Calculated properties

formula & case & method & remark & result \\
\hline
unsupported 6-cation-layer ZrO$_{2}$ (001) slab cleaved from the monoclinic P21/c phase & 2×1 cell, bare, 2 Lu on Zr sites and 1 O vacancy per 54 Å² cell, dopants in the outermost cation layer & r2SCAN+rVV10 & not checked against measurements & mean doping-induced bond-vector change in cation layer 1 from the dopant-side face 0.63 Å; mean doping-induced bond-vector change in cation layer 2 from the dopant-side face 0.30 Å; mean doping-induced bond-vector change in cation layer 3 from the dopant-side face 0.14 Å; mean doping-induced bond-vector change in cation layer 4 from the dopant-side face 0.08 Å; mean doping-induced bond-vector change in cation layer 5 from the dopant-side face 0.05 Å; mean doping-induced bond-vector change in cation layer 6 from the dopant-side face 0.05 Å \\
Pb single atom on free-standing 1H-phase MoS$_{2}$ monolayer with one Re dopant occupying one Mo site & at the site where it adsorbs & r2SCAN+rVV10 & - & Bader charge on the Pb atom 0.37 e; nearest-neighbor Pb–S distance 2.63 Å \\